Calculated properties

a free-standing (001) slab of tetragonal (P42/nmc) Hf₀.₅Zr₀.₅O₂ with 6 cation layers (indexed on a 3.6 × 3.6 × 5.2 Å cell, Hf and Zr in alternate planes, at +3% biaxial strain, bare, held to its symmetry) was studied in one-shot HSE06 on r2SCAN+rVV10 orbitals and geometries (remark: this method missed its lab check; keeps its phase only while its symmetry is held; the k-mesh can miss a band edge), where its ionization energy from the bulk VBM averaged over both surfaces equals 8.51 eV.

Within r2SCAN+rVV10, an m-HfO₂ (110) slab in vacuum (P21/c, 12 cation layers) (bare) (remark: the same calculation in HSE06 missed its lab check; the k-mesh can miss a band edge) is found to have an ionization energy from the bulk VBM averaged over both surfaces of 6.22 eV.